First-principles data

formula; symmetry; theory; remark; net magnetization [μ_B/atom]
Hf3Nb5S4; C2/m; r2SCAN; -; 0.00
Fe2Si2O7; C2/m; r2SCAN+U; -; 0.00
S (sulphur); R-3m; rev-vdW-DF2; -; 0.00
W4S9; R3m; r2SCAN+D4; -; 0.00
Ca5VP4; P1; r2SCAN; -; 0.00
NO2 (nitrogen(IV) oxide); P21/m; rev-vdW-DF2; -; 0.00
Cr2MnAs2; P4/nmm; r2SCAN+rVV10; the magnetic order is undecided; 0.00
LiCuMn3Te4; Pna21; r2SCAN; -; 0.00
CHBNF3; Pnma; HSE06+D3; -; 0.00
HgBe3O4; Pmn21; r2SCAN+rVV10; -; 0.00
SrSn4; R-3m; r2SCAN+rVV10; -; 0.00
PdRuMoO6; P1; r2SCAN; the magnetic order is undecided; 0.05
Zr2InB2; P-6m2; r2SCAN; -; 0.00
LaZrO2; P1; r2SCAN; -; 0.00
TiWO5; P-1; r2SCAN; -; 0.00
ScAlNb2Te6; P1; r2SCAN+rVV10; the magnetic order is undecided; 0.01
TiNb3Be2B6; P6/mmm; r2SCAN; -; 0.00
Co3Ga; P4/mmm; r2SCAN; -; 1.28
LuMnB2; Pnma; r2SCAN; -; 0.00
MgTaO3; P-1; r2SCAN; -; 0.00
CuAgC; P-3; r2SCAN; -; 0.00
Bi2CuCoO6; P21/c; HSE06+D3; -; 0.00
LiNi8Si2; Immm; r2SCAN; the magnetic order is undecided; 0.02
PdInF5; P63/mmc; r2SCAN; -; 0.00
GaHf2O4; Pm; r2SCAN; -; 0.00
MoSi3; P42/mnm; r2SCAN; -; 0.00
ScTi4Mn2; R-3m; r2SCAN; -; 0.00
Sr2ZnI6; C2/m; r2SCAN; -; 0.00
AgSc2O2(PO4); Pna21; r2SCAN+rVV10; -; 0.00
Mg3VO4; Cmmm; r2SCAN; -; 0.00
W2Ge; P-1; r2SCAN; -; 0.00
PSe2; P21; r2SCAN+rVV10; -; 0.00